formula & space group & system & functional & remark & result \\
\hline
CuCr$_2$S$_2$Te$_2$ & Cm & -1.5% biaxial strain in the (100) plane & GGA-PBEsol & - & calculated energy gap 0.00 eV \\
KYSn2O6 & Amm2 & - & GGA-PBEsol & - & V/N 13.3 Å³ per atom \\
SrMgSi & P4/nmm & - & GGA-PBEsol & - & C$_{33}$ 71.78 GPa; C$_{44}$ 32.94 GPa; Poisson's ratio ν$_H$ in the Hill approximation 0.207; longitudinal wave velocity of the polycrystalline aggregate 5.377 km s⁻¹; transverse sound velocity v$_t$ of the polycrystalline aggregate 3.267 km s⁻¹; Θ$_D$ (elastic) 366.6 K \\
NbVO$_5$ & Cm & -3.6% biaxial strain in the (001) plane & GGA-PBEsol & - & V/N 12.6 Å³ per atom \\
MgZnO$_2$ & Cm & +2% biaxial strain in the (010) plane & GGA-PBEsol & - & V/N 12.1 Å³ per atom \\
Ti2N2ClBr & Pmm2 & +1.5% biaxial strain in the (001) plane & PBE+D3(BJ) & without LO-TO splitting & maximum zone-center phonon frequency (no LO-TO splitting) 611 cm^-1 \\
NbTiSi$_4$ & F222 & at 2.5 GPa & SCAN & - & calculated energy gap 0.00 eV \\
Rb$_3$Cl$_2$Br & P-6m2 & - & GGA-PBE & - & frequency of the lowest Γ-point optical mode (negative values denote imaginary frequencies) 37.57 cm^-1; mean clamped-ion dielectric constant 2.355 \\
WTiV$_2$O$_8$ & C2/m & - & PET-OMat-S (machine-learned potential) & without LO-TO splitting & maximum zone-center phonon frequency (no LO-TO splitting) 869 cm^-1 \\
Ag$_9$InSnBi & P3m1 & +1% biaxial strain in the (0001) plane & PET-MAD-S 1.6 (machine-learned potential) & - & V/N 19.6 Å³ per atom \\
ScAlN$_2$ & P4/mmm & -2% biaxial strain in the (001) plane & PET-MAD-S 1.6 (machine-learned potential) & - & V/N 9.7 Å³ per atom \\
GeSi$_5$N$_8$ & I-4 & -3% uniaxial strain along [110], other dimensions held & GGA-PBEsol & - & strain-induced change in total energy 13.61 meV/atom; uniaxial stress (tension positive) -14.76 GPa \\